Calculated properties

When BaPtTeO6 in P312 is calculated with GW (G0W0 from HSE06), the calculated smallest direct gap is 4.928 eV.

When Mg4ZrAg in P4/mmm is calculated with PBEsol, the formation energy is -0.07 eV/atom.

When ScVO4 in P2/c is calculated with PET-OMAD-S (machine-learned potential), the shear modulus (Hill average) is 61.50 GPa, the Young's modulus (Hill average) is 163.6 GPa, the energy relative to the I41/a structure is 18.24 meV/atom, the Poisson's ratio (Hill average) is 0.330, the longitudinal speed of sound in a polycrystal is 7.413 km/s and the transverse speed of sound in a polycrystal is 3.736 km/s.

When TiSiC2 in P3m1 is calculated with PBEsol+DMFT, the largest lasting moment of a d shell in the paramagnet is 0.038 μB and the largest instantaneous moment of a d shell is 1.462 μB.

When W3Mo in Pm-3n is calculated with LDA, the formation energy is 0.11 eV/atom.

We ran rSCAN on BaCaZn2Ge2 in P-3m1 (remark: doubtful: it includes the strain energy of another functional's geometry) and found that its formation energy is -0.59 eV/atom.

We ran PBEsol on NaBeAs in P4/nmm (remark: doubtful: two programs disagree under PBEsol) and found that its lattice thermal conductivity along the c axis at 300 K is 3.665 W/(m K).

We ran MACE-MPA-0 (machine-learned potential) on Pb5Si3 in Amm2 and found that its highest zone-centre vibration of the computed cell is 385.8 cm⁻¹.

When CaAl2C2 in P-3m1 is calculated with PBEsol, the elastic constant C13 is 49.16 GPa, the elastic constant C33 is 245.0 GPa, the elastic constant C44 is 109.4 GPa, the Poisson's ratio (Hill average) is 0.164, the longitudinal speed of sound in a polycrystal is 9.584 km/s and the transverse speed of sound in a polycrystal is 6.077 km/s.

We ran PBEsol+D3(BJ)-ATM on BaSrSn2N4 in I-4 and found that its formation energy is -0.53 eV/atom.

We ran MS-PBEl on 1T-MnSe2 (ε_biax = +1.5% in the (0001) plane) and found that its calculated band gap is 0.00 eV.

We ran LDA on graphite (C) in P6_3/mmc (+2% uniaxial deformation along [1-100], cell otherwise fixed) and found that its energy relative to the unstrained cell is 11.46 meV/atom and its uniaxial stress, positive in tension is 20.98 GPa.

When YRu2SiP in I4mm is calculated with HSE06, the formation energy is -1.24 eV/atom.

When Y6InGa2P3 in C2/m is calculated with PBEsol, the bulk modulus is 69 GPa.

When Ba2CaB2O6 in R-3m is calculated with PBEsol, the lowest optical phonon at the zone centre (negative if imaginary) is 56.38 cm⁻¹, the mean electronic relative permittivity is 3.521, the long-wavelength refractive index (mean over directions) is 1.876 and the birefringence (extraordinary less ordinary index) is -0.145.

We ran r²SCAN on Hf2Zr3Cu in P4/mmm and found that its formation energy is -0.04 eV/atom.